{"formula": "ScGaBr4", "sg": "C2/m, No. 12", "xc": "r2SCAN+rVV10 shifted to the HSE06 gap", "long-wavelength index of refraction": 2.14, "electronic contribution to the dielectric constant": 4.60, "RI at 589 nm": 2.30, "Δn (long-wavelength limit)": 0.290, "birefringence value (Δn) at λ = 589 nm": 0.447, "E_onset (direct absorption, α = 1/μm) [eV]": 2.88}